Computed values

Task: estimate the r²SCAN result for an O vacancy with added NH near the interface of amorphous HfO2 on amorphous In2O3 (2.4 Å into the amorphous In2O3 from interface 1) (remark: one site in one model; the glass itself may hold the carrier; the passivant doesn't stay bonded at the defect; includes a wider rearrangement of the stack; the same calculation in HSE06 missed its lab check).
Answer: defect level (+3/+2) above EV of a-In₂O₃ 0.77 eV and defect level (+2/0) above EV of a-In₂O₃ 1.04 eV